First-principles data

clean anatase TiO2(101), surface Ti atom (bonded to 5 O, and to O of the adsorbate; 0.7 Å below the adsorbate-free surface's top heavy atom; one of 3 alike) beside the adsorbed product of the step Ti(OiPr)4 → Ti(OiPr)3* + OiPr*, adsorption density 0.86 nm⁻² | r2SCAN ΔSCF on r2SCAN+rVV10 geometries (remark: its lab check passed, but had no case like this; the product may have lower forms; less sure for a transition metal in a compound) | core-level Ti 2p3/2 binding-energy shift (relative to the substrate's own line): -0.07 eV | initial-state part of the Ti 2p3/2 shift (relative to the substrate's own line): -0.13 eV | final-state (screening) part of the Ti 2p3/2 shift (relative to the substrate's own line): 0.06 eV